DFT results

O on C's site with added H near the interface of nitrided SiO2 on the polar faces of 4H-SiC (3.3 Å inside 4H-SiC at interface 1 with nitrided SiO2 (Si face, (0001))) was studied in HSE06 hybrid DFT (remark: one site in one model), where its net spin polarization N↑ − N↓ in charge state +3 equals 0.00 μ_B.

Within HSE06 hybrid DFT, an O vacancy with added N near the interface of monoclinic HfO2(001) on amorphous SiO2 (1.5 Å into the monoclinic HfO2 from interface 1) (remark: one site in one model) is found to have a net spin polarization N↑ − N↓ in charge state +1 of 0.00 μ_B, a d(N–O), shortest bond of the N atom, q = +1 of 1.500 Å and a Q(N) from IAO analysis, charge state +1 of -0.55 e.

Within HSE06 hybrid DFT, F interstitial near the amorphous Al2O3/amorphous InGaZn4O7 interface (site in a-Al2O3 at 3.7 Å from interface no. 1, coordinated by 1 Al in the +1 state and by 2 Al in the -1 state) (remark: one site in one model) is found to have a net spin polarization N↑ − N↓ in charge state -1 of 0.00 μ_B, a d(F–Al), shortest bond of the F atom, q = -1 of 1.820 Å and a Q(F) from IAO analysis, charge state -1 of -0.49 e.

Within HSE06 hybrid DFT, the Se_N substitutional at a three-Ga-backed N dangling-bond site near a Si3N4/polar-face GaN interface (1.1 Å deep in GaN, interface 2, N-face (000-1) GaN/Si3N4) (remark: one site in one model) is found to have a net spin polarization N↑ − N↓ in charge state +1 of 1 μ_B, a d(Se–Ga), shortest bond of the Se atom, q = +1 of 2.366 Å, a Q(Se) from IAO analysis, charge state +1 of -0.05 e and a maximum Hirshfeld spin moment on a single atom (N), charge state +1 of 0.63 μ_B.

Within HSE06 hybrid DFT, a germanium vacancy (V_Ge) near the interface of SiO2 with (001)-oriented Si0.5Ge0.5 biaxially strained to match silicon (3.3 Å into Si0.5Ge0.5 from interface 2, local environment 2 Ge + 2 Si) (remark: one site in one model) is found to have a net spin polarization N↑ − N↓ in charge state +1 of 1 μ_B, a d_min(Ge–Ge) across the vacancy, q = +1 of 2.93 Å and a maximum Hirshfeld spin moment on a single atom (Si), charge state +1 of 0.58 μ_B.

an Cl-containing As vacancy near the interface of Al2O3 on an As-terminated In0.5Ga0.5As(001) surface (1.1 Å beneath the top (001) surface of In0.5Ga0.5As, As-terminated, in contact with Al2O3, interface 1) was studied in HSE06 hybrid DFT (remark: one site in one model; its depth differs with its charge), where its net spin polarization N↑ − N↓ in charge state 0 equals 0.00 μ_B, its d(Cl–Al), shortest bond of the Cl atom, q = 0 equals 2.122 Å and its Q(Cl) from IAO analysis, charge state 0 equals -0.29 e.

Within HSE06 hybrid DFT, iron on the indium site near the interface of a-HfO2 on a-In3GaZn2O8 (0.7 Å deep in the a-In3GaZn2O8 layer measured from interface 2, bonded to 6 O) (remark: one site in one model) is found to have a net spin polarization N↑ − N↓ in charge state +2 of 3 μ_B, a d(Fe–O), shortest bond of the Fe atom, q = +2 of 1.695 Å, a Q(Fe) from IAO analysis, charge state +2 of 1.71 e and a maximum Hirshfeld spin moment on a single atom (Fe), charge state +2 of 2.60 μ_B.

V_N + Cl near the Al2O3/Al0.25Ga0.75N(0001) interface (1.5 Å deep in Al0.25Ga0.75N, interface 1, Ga-face (0001) Al0.25Ga0.75N/Al2O3) was studied in HSE06 hybrid DFT (remark: one site in one model), where its net spin polarization N↑ − N↓ in charge state +1 equals 1 μ_B, its d(Cl–Al), shortest bond of the Cl atom, q = +1 equals 2.313 Å, its Q(Cl) from IAO analysis, charge state +1 equals 0.03 e and its maximum Hirshfeld spin moment on a single atom (Ga), charge state +1 equals 0.39 μ_B.

HfO2/GaN(0001) interface with a nearby oxygen vacancy (1.5 Å from the N-face GaN (000-1) interface (interface 2) into the amorphous HfO2, bonded to 3 Hf) was studied in HSE06 hybrid DFT (remark: one site in one model; the defect moves or rebonds away from this site), where its net spin polarization N↑ − N↓ in charge state 0 equals 0.00 μ_B and its d_min(Hf–Hf) across the vacancy, q = 0 equals 2.97 Å.

Within HSE06 hybrid DFT, an O vacancy near the interface in Hf0.5Zr0.5O2/SiO2/Si(001) (lower Si(001)/a-SiO2 interface (interface 4), 2.2 Å into the a-SiO2, site bonded to 2 Si) (remark: one site in one model) is found to have a net spin polarization N↑ − N↓ in charge state 0 of 0.00 μ_B and a d_min(Si–Si) across the vacancy, q = 0 of 2.39 Å.

an O-vacancy defect near the SiO2/Si0.25Ge0.75(001) interface, Si0.25Ge0.75 strain-free (2.9 Å deep in the a-SiO2 layer measured from interface 2, bonded to 2 Si) was studied in HSE06 hybrid DFT (remark: one site in one model), where its net spin polarization N↑ − N↓ in charge state +2 equals 0.00 μ_B and its d_min(Si–Si) across the vacancy, q = +2 equals 4.78 Å.

Within HSE06 hybrid DFT, an O vacancy with added S near the interface of amorphous Al2O3 on amorphous InGaZnO4 (0.4 Å into the amorphous Al2O3 from interface 2) (remark: one site in one model; the defect moves or rebonds away from this site; its depth differs with its charge) is found to have a net spin polarization N↑ − N↓ in charge state +6 of 0.00 μ_B, a d(S–O), shortest bond of the S atom, q = +6 of 1.479 Å and a Q(S) from IAO analysis, charge state +6 of 1.86 e.